First-principles data

DFT-PBEsol run on HfTi3O8 in Cm, niobium dopant on a titanium site (NbTi) (11-fold site), dopant: Nb, 16.7% finished: lattice parameter a = 12.40 Å, unit cell dimension b = 3.842 Å, c = 6.680 Å, ⟨d_NN⟩ at the dopant site = 1.807 Å, per-atom volume change ΔV/V_0 = 1.768 %
DFT (LDA) run on RuCoPd2Si8 in P2/m finished: lattice parameter a = 6.866 Å, unit cell dimension b = 3.866 Å, c = 6.919 Å
DFT-PBEsol run on MgZn3O4 in P-4m2, phosphorus dopant on an oxygen site (PO) (next to 4 Zn), on 1 of 16 sublattice sites finished: lattice parameter a = 3.250 Å, c = 9.236 Å, average nearest-neighbor distance at the 4-coordinate dopant site = 2.238 Å, per-atom volume change ΔV/V_0 = 3.420 %
DFT-PBE run on molybdenum disilicide in Fmmm finished: lattice parameter a = 4.550 Å, unit cell dimension b = 4.551 Å, c = 7.873 Å, theoretical density = 6.198 g/cm^3, ⟨d_NN⟩ = 2.604 Å, mean nearest-neighbour (NN) distance of molybdenum for a coordination number of 10 = 2.623 Å; vs experimental value: MoSi2 (C11_b, I4/mmm): density = 6.31 g/cm³
DFT-PBEsol run on CaF2-type PtGa2, aluminum dopant on a gallium site (AlGa), on 1 of 16 sublattice sites finished: lattice parameter a = 5.928 Å, average nearest-neighbor distance at the 4-coordinate dopant site = 2.551 Å, per-atom volume change ΔV/V_0 = -0.115 %
PBE+D3(BJ) run on CuBrI in P-4m2 finished: lattice parameter a = 3.816 Å, c = 11.71 Å
PBE+D3(BJ) run on W4S7Te in P3m1 finished: lattice parameter a = 3.193 Å, c = 24.67 Å
DFT-r2SCAN run on In7As4Sb3 in P1, Sn substituting for In (site 2 of 4), 1 in 14 finished: lattice parameter a = 6.326 Å, unit cell dimension b = 7.758 Å, c = 10.01 Å, average nearest-neighbor distance at the 4-coordinate dopant site = 2.736 Å, per-atom volume change ΔV/V_0 = 0.970 %
r²SCAN+rVV10 run on SnSb2Se2Te2 in R3m finished: lattice parameter a = 4.187 Å, c = 41.39 Å
DFT-PBEsol run on AgCuAl2 in P4mm, gold dopant on a silver site (AuAg), on 1 of 8 sublattice sites finished: lattice parameter a = 2.816 Å, c = 7.513 Å, average nearest-neighbor distance at the 12-coordinate dopant site = 2.778 Å, per-atom volume change ΔV/V_0 = 0.032 %
DFT-PBEsol run on Si3Ge5 in P3m1 finished: lattice parameter a = 3.943 Å, c = 12.94 Å
DFT-PBEsol run on CoPt, film, in (110) orientation,, thickness ≈ 11 Å finished: lattice parameter a = 3.664 Å, unit cell dimension b = 3.756 Å, ⟨d_NN⟩ = 2.561 Å, out-of-plane distance between the outermost atoms = 9.365 Å